Calculated properties

| Crystal | Space group | System | Theory | Remark | Result |
|---|---|---|---|---|---|
| H-terminated 4H-SiC(000-1) with bilayer steps | - | band of the Si-H stretch of SiH bonded to three C (2 modes per cell) at the reacting site before the step H* + H* → H2(g) (at two neighbouring atoms of a step's edge (Si-H and Si-H); with very narrow terraces), computational cell 2.6 nm² in area | DFT (PBEsol) | not checked against measurements | out-of-plane IR intensity per cell 11 km/mol |
| InGaZnO<sub>4</sub> in the amorphous state | - | Ga atom (bonded to 6 O; 2.68 Å from the defect) at interstitial H (charge +1; as a hydroxyl; nearest metals Zn at 2.2 Å, In at 2.6 Å, Ga at 2.7 Å, In at 2.8 Å and Ga at 2.9 Å) | HSE06 on r2SCAN geometries | such values missed their lab check; a learned potential made the glass | gallium-71 quadrupolar coupling C_Q 18.6 MHz |
| β-Si<sub>3</sub>N<sub>4</sub>(0001) with a mixed termination of 6.0 NH<sub>2</sub> nm⁻² and 6.0 NH nm⁻² | - | etch step (*N)2(*NH)Si(OH) + H2O(g) → (*N)2Si(OH)2···*NH2 (H2O adding across the Si-N back bond (to *NH)), simulation box with 1.50 nm² in-plane area | RPBE//r2SCAN+rVV10 | r2SCAN+rVV10 missed its lab check on barriers | E<sub>act</sub> (adsorbed reactants → TS) 2.39 eV; transition-state energy minus the sum of the isolated reactant energies 2.14 eV; E<sub>a</sub> (reverse) 0.41 eV |
| silylation channel of the gas-phase Zn(CH<sub>3</sub>)<sub>2</sub> + Si<sub>2</sub>H<sub>6</sub> reaction leading to Zn(SiH<sub>3</sub>)(CH<sub>3</sub>) + SiH<sub>3</sub>CH<sub>3</sub> | - | - | CCSD(T)//ωB97X-D3(BJ) | not checked against measurements | enthalpy of reaction at 298 K -27.3 kJ/mol |
| Si(100) (clean, p(2×2), buckled dimers) | - | etch step ClF3(g) → ClF (near the surface, with no covalent bond to it) + 2 F (each on 1 Si) (ClF3 breaking its Cl-F bond), simulation box with 1.18 nm² in-plane area | r2SCAN+rVV10 | its k-points omit Γ, so the gap may be too wide | theoretical thin-slab energy gap before the reaction step, taking surface states into account 0.44 eV; theoretical post-reaction thin-slab bandgap (products adsorbed, surface states included) 0.58 eV |
| isolated F adatom on W(110) | - | - | r2SCAN+rVV10 | - | minimum adatom–W distance at the TS of the lowest-barrier hop 2.10 Å; h<sub>TS</sub> of the easiest hop (zero at the clean surface's outermost atom) 1.58 Å; q<sub>Bader</sub> at the saddle point of the easiest hop -0.74 e; magnitude of the adatom's Hirshfeld spin moment at the transition state of the lowest-barrier hop 0.00 μ_B |
| aqueous cleavage of the Si-N bond of Si(OSi(OH)3)(OH)2-NHSiH3 (a cluster model of nitride with silica on it) by HF with H3O⁺ | - | 3 additional explicit water molecules, 1 M preassociated etchant, associative pathway | LC-ωPBE-D3(BJ)/SMD//B3LYP-D4 | this method missed its lab check; the change with temperature is unreliable; ωB97M-V's Si-N barriers are far below those from measured etch rates | lg(k/s⁻¹) per bond from Eyring theory at 80 °C and c(preassociated etchant) = 1 mol/L 6.0 |
| cubic CaF<sub>2</sub> | Fm-3m | interstitial oxygen atom, under the most favourable growth conditions for the dopant, Δμ_O = -1.1 eV relative to the elemental phase | r2SCAN with HSE06 band edges | a lower state may be missing; the guest may have taken a host atom's site; not checked against measurements | defect formation energy at the valence band maximum (q = -1) 8.12 eV; defect formation energy at the valence band maximum (q = -2) 13.18 eV; formation energy with the Fermi level at midgap 3.40 eV |
| 8-layer MoSe<sub>2</sub> slab with the stacking sequence AbA BcB CaC AbA BcB CaC AbA BcB | - | sites labeled bottom to top, uppercase for anions and lowercase for cations | r2SCAN+rVV10 | not checked against measurements | energy of the valence band top at the Gamma point measured from the vacuum level above -5.304 eV; share of the VBM partial charge density in layer 1 from the bottom 0.00 %; share of the VBM partial charge density in layer 2 from the bottom 0.00 %; share of the VBM partial charge density in layer 3 from the bottom 0.00 %; share of the VBM partial charge density in layer 4 from the bottom 1 %; share of the VBM partial charge density in layer 5 from the bottom 8 % |
| gas-phase reaction e + C<sub>2</sub>F<sub>3</sub>I → C<sub>2</sub>F<sub>3</sub> + I⁺ + 2e | - | parent molecule: trifluoroiodoethylene | ωB97M-V//ωB97X-D3(BJ) | - | thermochemical onset at 0 K 13.20 eV |
| Mo(110)-(2×1) with 0.5 ML of O in threefold hollow sites | - | C atom (in C2H5Zn; bonded to 2 H, C and Zn) of reacted ZnEt2 (split into C2H5Zn (on Mo) and C2H5 (on Mo)), at a coverage of 0.89/nm² | RPBE ΔSCF on r2SCAN+rVV10 geometries | not checked against measurements; other products may be lower | core-level C 1s binding-energy shift (relative to C bonded to 2 H, C and Zn in gaseous ZnEt2, after adding the adsorbate-free surface's work function) -1.28 eV |
| Al at the coincidence interface of Mo(110) with bcc Ta(110) | - | one solute atom per 0.63 nm², matched at 9:8 surface cells, rotated by 19.5°, Ta strained by 1.1% and 1.1% | r2SCAN meta-GGA | not checked against measurements; an idealized interface, with no sites tried inside the Ta; an atom of the conductor has entered the other material | impurity segregation energy at the cleaved Ta surface with respect to a substitutional site in the Mo bulk (negative values favour segregation) -0.64 eV |
| net ALD reaction Rh(CH<sub>2</sub>CHCH<sub>2</sub>)(CO)<sub>2</sub> (g) + 1/4 O<sub>2</sub> (g) → Rh (s) + 5/6 CH<sub>3</sub>CHCH<sub>2</sub> (g) + 5/2 CO (g) | - | - | rev-vdW-DF2 | this method missed its lab check, putting depositions too far uphill | reaction energy (electronic) 0.35 eV; Gibbs free energy of reaction at 200 °C and 1 bar partial pressure of each gas -1.19 eV; Gibbs free energy of reaction at 300 °C and 1 bar partial pressure of each gas -1.48 eV; Gibbs free energy of reaction at 400 °C and 1 bar partial pressure of each gas -1.77 eV |
| elementary step CF<sub>3</sub>CO* + * → CF<sub>2</sub>CO* + F* on Ir(211) | - | - | rev-vdW-DF2 | this method missed its lab check | activation barrier relative to the adsorbed reactant 1.14 eV |
| Kr + Tl system (two neutral atoms in free space) | - | lowest state found, E(AB) − E(A) − E(B) | scalar-relativistic ωB97M-V | not checked against measurements | two-body interaction energy at 0.35 Å separation 9957.1 eV; two-body interaction energy at 0.4 Å separation 6880.6 eV; two-body interaction energy at 0.45 Å separation 4850.0 eV; two-body interaction energy at 0.5 Å separation 3454.3 eV; two-body interaction energy at 0.6 Å separation 1869.2 eV; two-body interaction energy at 0.7 Å separation 1095.9 eV |
| the reaction Al(dmap)Cl2* → Al(dmap)Cl* + Cl* on Al-terminated θ-CuAl2(001) | - | dmap: 1-dimethylamino-2-propoxide | optB88-vdW//rev-vdW-DF2 | this method puts whole depositions too far uphill | ΔE of reaction with adsorbates at infinite separation 0.06 eV |
| substitutional Cl on Ru sites at the Σ3 (111)[1-10] STGB in CsCl-structured RuAl | - | 3.24 solutes per nm² of boundary | r2SCAN meta-GGA | the solute changed the boundary's structure | d<sub>min</sub>(Cl-Ru) 2.33 Å; d<sub>min</sub>(Cl-Al) 2.39 Å; net Bader charge of the Cl solute atom -0.97 e; solute-induced expansion normal to the boundary (relative to the clean boundary) 0.32 Å |
| substrate-free HfO<sub>2</sub> film 6 cation layers thick, cut parallel to the (100) plane of the antipolar Pbca crystal | - | indexed in a 10.0 × 5.2 × 5.0 Å basis, double-sided NH<sub>3</sub> adsorption, 1 per side per 26 Å² cell | LDA on r2SCAN+rVV10 geometries | not checked against measurements | surface energy σ (mean of both faces, relative to the crystal and free NH3 at 0 K) 0.97 J/m2; ΔE vs. bulk m-phase (P21/c) and free NH<sub>3</sub> at 0 K 294.5 meV per cation; E<sub>rel</sub> of the parent crystal (reference: bulk monoclinic P21/c) 28.9 meV per cation; integral adsorption energy per NH<sub>3</sub>, starting from the uncovered film (negative for exothermic uptake) -1.965 eV |
| a-SiO<sub>2</sub> (4.1 OH/nm²) | - | band of the rock of CH3 bonded to O (4 modes per cell) at the reacting site after the step O-H* + Si(nPr)(OMe)3 → O-Si(nPr)(OMe)2* + MeOH, computational cell 1.5 nm² in area | rev-vdW-DF2 | such values missed their lab check in r2SCAN+rVV10; one small patch, and a learned potential made the glass; the product may have lower forms | harmonic freq. (intensity-weighted avg.) 1160 1/cm |
| In + Os system (two neutral atoms in free space) | - | interaction energy as a fraction of the bare internuclear repulsion, lowest state identified | scalar-relativistic r2SCAN | not checked against measurements | screening function φ(0.9 Å) 0.00757; screening function φ(1 Å) 0.00529 |
| isolated slab with 6 metal-atom layers built from bulk P42/nmc Hf<sub>0.5</sub>Zr<sub>0.5</sub>O<sub>2</sub> in the (110) orientation | - | indexed on a 3.6 × 3.6 × 5.2 Å cell, Hf and Zr in alternate planes, with 1 × (3 O replaced by 2 N) on each face per 26 Å² cell | r2SCAN+rVV10 | not checked against measurements; the film left that phase as it relaxed, and what it became depends on the search | mean bond distance from N to its 4 nearest-neighbor cations at the surface where the vacuum level is lower 2.19 Å; mean Bader charge on N atoms coordinated by 4 cations on the lower-vacuum-level face -1.73 e; mean bond distance from O to its 2 nearest-neighbor cations at the surface where the vacuum level is lower 2.03 Å; mean Bader charge on O atoms coordinated by 2 cations on the lower-vacuum-level face -1.29 e |
| the gas-phase reaction CH3NC(CH3)NCH2 → CH3NCCH2 + CH2NH | - | - | ωB97M(2)//PBE0-D3(BJ) | the same calculation in ωB97M-V missed its lab check on main-group barriers | enthalpy barrier at 298 K for one step 313.0 kJ/mol |
| amorphous Ga-Zn oxide (Ga:Zn = 2:1) | - | Zn atom (bonded to 4 O; 3.34 Å from the defect) at an O vacancy holding one H (charge +1; as H on metal; the missing O was bonded to 3 Ga; nearest metals Ga at 1.9 Å, Ga at 2.4 Å, Ga at 2.6 Å, Ga at 3.0 Å and Zn at 3.3 Å) | r2SCAN meta-GGA | such values missed their lab check; a learned potential made the glass; includes a lasting rearrangement of the glass | ⁶⁷Zn quadrupolar coupling constant C_Q -23.5 MHz; quadrupolar asymmetry parameter η<sub>Q</sub> 0.81 |
| gallium-doped wurtzite Al<sub>0.75</sub>Sc<sub>0.25</sub>N (50% of cation sites) | - | unstressed, one Ga<sub>24</sub>Sc<sub>12</sub>Al<sub>12</sub>N<sub>48</sub> SQS, uniform polarity inversion across the flat-layer hexagonal state | DFT (PBEsol) | - | ½ΔP on switching, c-axis component 121.0 μC/cm² |
| reaction Ti(CH3CH(CH3)O)(NH3)* → Ti(CH3CH(CH3)OH)(NH2)* on N/Ti-terminated TiN(100) | - | - | rev-vdW-DF2 | this method missed its lab check; a reactant or product has no intact minimum | activation barrier relative to the adsorbed reactant 1.28 eV |
| Sc7P3 | P63mc | - | RPBE//rev-vdW-DF2 | only collinear orders in a small cell were searched | total magnetization per formula unit 0.60 μ_B; maximum on-site magnetic moment 0.13 μ_B |
| N dangling bond bonded to two Si, close to the interface of Si<sub>3</sub>N<sub>4</sub> on polar GaN faces | - | 4.8 Å into the amorphous Si3N4 from interface 2, the N face, (000-1), of GaN against Si3N4, total charge 0, reaction: N-H + H′2 → N-H′ + HH′ | HSE06 hybrid DFT | one path at one site in one model; not checked against measurements | E<sub>rel</sub> of the initial state (ref. charge-neutral passivated site alone and free H<sub>2</sub>) 0.65 eV; final-state energy relative to the isolated neutral passivated site and gas-phase H<sub>2</sub> 0.65 eV |
| reaction Al(acac)(CH3)2* → Al(acac)(CH3)* + CH3* on Al/Co-terminated CoAl(110) | - | acac: acetylacetonate | rev-vdW-DF2 | this method missed its lab check; the program warned about an electronic state | activation barrier relative to the adsorbed reactant 0.25 eV; saddle-point energy with respect to the gaseous reactant -1.77 eV |
| Al + Ni system (two neutral atoms in free space) | - | lowest state found, E(AB) − E(A) − E(B) | scalar-relativistic Hartree-Fock | not checked against measurements | two-body interaction energy at 0.5 Å separation 723.3 eV; two-body interaction energy at 0.6 Å separation 416.4 eV; two-body interaction energy at 0.7 Å separation 252.2 eV; two-body interaction energy at 0.8 Å separation 151.1 eV; two-body interaction energy at 0.9 Å separation 90.99 eV; two-body interaction energy at 1 Å separation 56.44 eV |
| a-In–Ga–Zn–O with cation ratio In:Ga:Zn = 1:1:2 | - | Zn atom (bonded to 3 O; to 4 O without the defect; 1.76 Å from the defect) at an O vacancy (charge 0; the missing O was bonded to 1 In and 3 Zn; nearest metals In at 1.6 Å, Zn at 1.8 Å, Zn at 2.3 Å, Zn at 2.4 Å and Ga at 3.6 Å) | LAK on r2SCAN geometries | such values missed their lab check; a learned potential made the glass | ⁶⁷Zn quadrupolar coupling constant C_Q 32.7 MHz |
| N on O's site in amorphous In-Ga-Zn oxide (In:Ga:Zn = 3:2:1) | - | mean over sites | DD-PBE0 | a learned potential made the glass; not checked against measurements, and a related check on crystals missed; a single hole may be bound too weakly | donor ionization energy (+1/0) 1.20 eV; (0/-1) charge transition level below the CBM 1.23 eV; (+1/0) charge transition level above the VBM 2.07 eV; acceptor ionization energy (0/-1) 2.05 eV |
| MoO<sub>2</sub>Cl(AsH<sub>3</sub>)⁺ formation from gas-phase MoO<sub>2</sub>Cl<sub>2</sub>(AsH<sub>3</sub>) (e⁻ + MoO<sub>2</sub>Cl<sub>2</sub>(AsH<sub>3</sub>) → MoO<sub>2</sub>Cl(AsH<sub>3</sub>)⁺ + Cl + 2e⁻) | - | - | ωB97M-V//ωB97X-D3(BJ) | not checked against measurements | thermochemical onset at 0 K 10.94 eV |